{"formula": "NaYbLuF6", "sg": "P3", "xc": "HSE06", "calculated bandgap [eV]": 2.7}
{"formula": "Ba2Be3O4Te", "sg": "P63/mmc", "xc": "PBE", "calculated bandgap [eV]": 2.6}
{"formula": "AgLi3S2", "sg": "I-42d", "xc": "r2SCANh", "calculated bandgap [eV]": 3.1}
{"formula": "KO3", "sg": "P21", "xc": "r2SCAN", "calculated bandgap [eV]": 1.6}